Q: What does r2SCAN on r2SCAN+rVV10 geometries give for the adsorbed product of the step O-H* + SiH2(NEt2)2 → O-SiH2(NEt2)* + HNEt2 on hydroxylated (001) face of anatase-phase TiO₂ bearing 4.7 terminal OH groups per square nanometer (surface concentration Γ = 0.78 nm⁻²) (remark: the real surface's full reconstruction is left out; the product may have lower forms)?
A: The shift of the vacuum level by the adsorbate (relative to the adsorbate-free surface) is -0.16 eV.

Q: What does r2SCAN on r2SCAN+rVV10 geometries give for intact adsorbed SiH4 on clean monoclinic HfO₂(001) surface (surface concentration Γ = 0.95 nm⁻²) (remark: the surface is metastable, as it has a lower form; at best metastable, as a reacted form is lower; a bond of the surface opens)?
A: The shift of the vacuum level by the adsorbate (relative to the adsorbate-free surface) is -0.07 eV.

Q: What does r2SCAN on r2SCAN+rVV10 geometries give for intact adsorbed MgCp2 on hydroxylated monoclinic ZrO2(-111), with 4.5 bridging OH per nm² (coverage 0.75 per nm²) (remark: partly dissociated, with a bond stretched by over 18%; a bond of the surface opens)?
A: The shift of the vacuum level by the adsorbate (relative to the adsorbate-free surface) is 0.56 eV.

Q: What does r2SCAN on r2SCAN+rVV10 geometries give for the adsorbed product of the step O-H* + Ni(iPr-amd)2 → O-Ni(iPr-amd)* + HiPr-amd (iPr-amd = N,N'-diisopropylacetamidinato) on SiO₂(101) (α-cristobalite, single SiOH: 4.9 nm⁻²) (surface concentration Γ = 0.61 nm⁻²) (remark: the product may have lower forms)?
A: The shift of the vacuum level by the adsorbate (relative to the adsorbate-free surface) is -0.91 eV.

Task: estimate the r2SCAN on r2SCAN+rVV10 geometries result for reacted Si2Cl6 (split into Cl4Si2 (on O) and 2 × Cl (on Ga)) on bare (010) β-Ga₂O₃ (surface concentration Γ = 0.73 nm⁻²) (remark: the surface is metastable, as it has a lower form; other products may be lower).
Answer: shift of the vacuum level by the adsorbate (relative to the adsorbate-free surface) 0.38 eV

Task: estimate the r2SCAN on r2SCAN+rVV10 geometries result for intact adsorbed aniline on bare zinc-blende ZnS(110) (surface concentration Γ = 0.82 nm⁻²).
Answer: shift of the vacuum level by the adsorbate (relative to the adsorbate-free surface) -0.86 eV

Q: What does r2SCAN on r2SCAN+rVV10 geometries give for intact adsorbed BH3 on bare alpha-Al₂O₃ (0001) (surface concentration Γ = 0.73 nm⁻²)?
A: The shift of the vacuum level by the adsorbate (relative to the adsorbate-free surface) is 0.20 eV.

Q: What does r2SCAN on r2SCAN+rVV10 geometries give for reacted HCOOH (split into CHO2 (on In) and H (on O)) on bixbyite (Ia-3) In₂O₃ with a hydroxylated (111) face carrying bridging OH at an areal density of 3.4 nm⁻² (surface concentration Γ = 0.56 nm⁻²) (remark: other products may be lower)?
A: The shift of the vacuum level by the adsorbate (relative to the adsorbate-free surface) is 0.08 eV.